Computed values

crystal  case  functional  remark  nuclear quadrupole coupling constant C_Q of ⁷¹Ga [MHz]  EFG asymmetry parameter η
non-crystalline InGaZnO4 formed by cooling at 3 kelvin per picosecond  Ga atom (bonded to 4 O at 1.81 to 1.88 Å), defect-free, melt-quenched sample 2  r2SCAN  such values missed their lab check; a learned potential made the glass  18.4  0.62